Simulation summary

trigonal AlHf<sub>2</sub>MgNi<sub>4</sub> (P-3m1, No. 164) | N12 | electronic DOS in a window of about ±0.2 eV centered on the Fermi energy: 0.621 states/eV per atom
tetragonal Ga<sub>2</sub>Ru<sub>2</sub>Sc (P4/mbm, No. 127), (100) facet, d<sub>slab</sub> = 7.0 Å | PBEsol | WF: 4.5 eV
Al<sub>4</sub>Ni<sub>3</sub>Ru<sub>2</sub>Ti, (110) thin film, approximately 8 Å thick | HSE06 | electronic DOS in a window of about ±0.2 eV centered on the Fermi energy: 0.315 states/eV per atom
monoclinic Br<sub>3</sub>ClOs (Cc, No. 9), neutral V<sub>Os</sub>, 30-atom cell, chemical potentials of the pure elements | SevenNet-l3i5 (machine-learned potential) (remark: doubtful: it includes the strain energy of another functional's geometry) | defect formation energy: 1.0 eV
triclinic As<sub>3</sub>In<sub>6</sub>P<sub>2</sub>Sb (P1, No. 1), neutral Sb<sub>As</sub> (site 2 of 3), 24-atom supercell | PBEsol0 (remark: doubtful) | calculated largest E<sub>g</sub> near the Fermi energy: 0.847 eV | calculated energy separation between the highest filled and lowest empty states: 0.847 eV
tetragonal SiU<sub>3</sub> (I4/mcm, No. 140) | r²SCAN | calculated electronic band gap: 0.0 eV; vs experiment: band gap 0 eV (metallic, no gap)
orthorhombic GeMnY (Pnma, No. 62), Mo<sub>Mn</sub>, 1-in-8 replacement | LDA (remark: doubtful: it includes the strain energy of another functional's geometry) | substitution energy: 0.2 eV
rhombohedral Ge<sub>7</sub>Si<sub>2</sub>Sn<sub>5</sub> (R3m, No. 160), neutral V<sub>Ge</sub> (site 2 of 7), 42-atom supercell | r²SCAN | largest displacement of a host atom: 2.320 Å
monoclinic CNNbTi (C2/m, No. 12), (100) facet, d<sub>slab</sub> = 8.7 Å | r2SCAN+rVV10 | electronic DOS in a window of about ±0.2 eV centered on the Fermi energy: 0.399 states/eV per atom
cubic AgPd<sub>2</sub>Te<sub>4</sub> (Fd-3m, No. 227), Bi<sub>Ag</sub>, 1-in-8 replacement | HSE06 | electronic DOS in a window of about ±0.4 eV centered on the Fermi energy: 0.449 states/eV per atom
monoclinic BaCuIr (C2/m, No. 12), (100) facet, d<sub>slab</sub> = 15.9 Å | MS1 | WF: 2.4 eV
trigonal NiO<sub>8</sub>Re<sub>2</sub> (P-3m1, No. 164), ultrathin sheet, 2-layer-thick film | r2SCAN+rVV10 | cleaving energy: 0.5 J m⁻²
trigonal Cd<sub>2</sub>HgSSe<sub>2</sub> (P3m1, No. 156), (11-20) facet, d<sub>slab</sub> = 6.4 Å | vdW-DF-cx | calculated E<sub>g</sub> (direct): 1.198 eV
tetragonal NbNi<sub>2</sub>Si<sub>2</sub> (I4/mmm, No. 139), neutral Nb<sub>Si</sub>, 25-atom supercell | r²SCAN | avg. 1NN radial relaxation around the defect (+ outward, − inward): 0.126 Å | largest displacement of a host atom: 0.149 Å
orthorhombic Ag<sub>3</sub>Cu<sub>2</sub>Rh<sub>4</sub> (Immm, No. 71) | r²SCAN | ΔE<sub>f</sub>: 0.2 eV/atom
stannite CdCu<sub>2</sub>Se<sub>4</sub>Sn (I-42m, No. 121), Ge<sub>Sn</sub>, 1-in-4 replacement | HSE06 (remark: doubtful: it includes the strain energy of another functional's geometry) | substitution energy: 0.3 eV
tetragonal InMgSc<sub>2</sub> (P4/mmm, No. 123) | PBEsol | electronic DOS in a window of about ±0.4 eV centered on the Fermi energy: 0.877 states/eV per atom
monoclinic Al<sub>2</sub>In<sub>2</sub>N<sub>5</sub>Sc (Cm, No. 8), neutral In<sub>Al</sub> (site 2 of 2), 30-atom cell, chemical potentials of the pure elements | PBEsol | defect formation energy: 2.9 eV
tetragonal FeHf<sub>6</sub>Ni (I4/mmm, No. 139) | PET-OMat-S (machine-learned potential) | G<sub>VRH</sub>: 49.94 GPa | aggregate Young's modulus Y (VRH): 131.1 GPa | elastic stiffness constant C<sub>11</sub>: 173.2 GPa | elastic stiffness constant C<sub>12</sub>: 97.46 GPa | elastic stiffness constant C<sub>13</sub>: 85.21 GPa | elastic stiffness constant C<sub>33</sub>: 168.8 GPa
orthorhombic Cd<sub>2</sub>Hg<sub>4</sub>Se<sub>9</sub>Te<sub>3</sub>Zn<sub>6</sub> (Fmm2, No. 42) | PBEsol (remark: doubtful: the gap is so narrow that the bands may be crossed or inverted) | calculated electronic band gap: 0.1 eV
tetragonal AuHfPd<sub>2</sub> (P4/mmm, No. 123) | PBEsol | ΔE<sub>f</sub>: -0.7 eV/atom
Ni5GeS2 (I4/mmm), Br substituting for S, 1 in 8 | r²SCAN (remark: doubtful: the cells may be in different spin or electronic states, so their differences needn't come from the stated change) | electronic DOS in a window of about ±0.4 eV centered on the Fermi energy: 0.534 states/eV per atom | total spin moment m<sub>s</sub> of the cell: 4.903 μ_B
tetragonal B<sub>2</sub>GeTa<sub>5</sub> (I4/mcm, No. 140) | r2SCAN+D3(BJ)-ATM | electronic DOS in a window of about ±0.4 eV centered on the Fermi energy: 0.311 states/eV per atom
CaZnP (C2/m) | PBEsol | ΔE<sub>f</sub>: -0.8 eV/atom
Fe3Al (P63/mmc), (10-10) surface, 8.8 Å film | LDA (remark: doubtful: it includes the strain energy of another functional's geometry) | surface formation energy: 2.4 J m⁻²
rhombohedral Co<sub>6</sub>Fe<sub>3</sub>LuY<sub>2</sub> (R-3m, No. 166) | PBEsol | ΔE<sub>f</sub>: -0.2 eV/atom
monoclinic Co<sub>8</sub>NiPt<sub>2</sub> (Cm, No. 8) | EAM (force field) | polycrystalline shear wave velocity: 2.176 km/s | elastic-constant Debye temperature T<sub>D</sub>: 322.2 K
MgIn7La4Pt2Li2 (P1) | HSE06 (remark: doubtful: it includes the strain energy of another functional's geometry) | ΔH<sub>mix</sub> relative to Mg<sub>4</sub>La<sub>2</sub>PtLi (Amm2) and In<sub>4</sub>La<sub>2</sub>PtLi (Amm2): -10.48 meV/atom
rhombohedral C<sub>3</sub>Mo<sub>4</sub> (R3m, No. 160), (11-20) facet, d<sub>slab</sub> = 6.0 Å | HSE12 | WF: 4.3 eV
gamma-MoC (P-6m2), Ca substituting for Mo, 1 in 18 | rVV10 (remark: doubtful: it includes the strain energy of another functional's geometry) | substitution energy: 4.5 eV
orthorhombic Co<sub>2</sub>Fe<sub>3</sub>Ni<sub>7</sub> (Amm2, No. 38) | PBEsol | electronic DOS in a window of about ±0.4 eV centered on the Fermi energy: 0.820 states/eV per atom | spin polarisation near the Fermi level: -47.56 % | maximum spin magnetic moment on a single atom: 2.782 μ_B
tetragonal AsGdOZn (P4/nmm, No. 129), (100) facet, d<sub>slab</sub> = 3.9 Å | r²SCAN | ionization potential (IP): 4.4 eV